crystal	case	theory	remark	work function of the bare surface [eV]
pristine (100) facet of Cu	ordered monolayer of the carboxylic acid C12H22O2 (R-COOH → RCOO* + ½ H2, R = undec-10-enyl), molecules packed at 3.94 per nm², 1 to a cell	optB88-vdW on rev-vdW-DF2 geometries	not checked against measurements; noisy by about 0.05 eV	4.87
pristine (111) facet of Al	ordered monolayer of the alkyne C14H26 (R-C≡CH → RCC* + ½ H2, R = dodecyl), molecules packed at 3.63 per nm², 1 to a cell	BEEF-vdW on rev-vdW-DF2 geometries	not checked against measurements	4.28